Task: estimate the r²SCAN result for neutral niobium on the hafnium site in orthorhombic Al1 Hf2 Nb1 in Cmcm (32-atom cell).
Answer: electronic density of states near the Fermi level (within about 0.4 eV) 0.871 states/eV per atom

Task: estimate the HSE06 result for orthorhombic Nb1 Pd2 in Immm.
Answer: electronic density of states near the Fermi level (within about 0.4 eV) 0.502 states/eV per atom

Task: estimate the AM05 result for triclinic Ge3 O1 Se5 in P1 (remark: doubtful: it includes the strain energy of another functional's geometry).
Answer: alloy formation enthalpy from the P3121 parent compounds GeO2 and GeSe2 40.09 meV atom⁻¹

Q: What does r2SCAN+rVV10 give for hexagonal C1 S1 Y2(11-20) in P63/mmc (5.5 Å film)?
A: The electron affinity χ is 2.91 eV.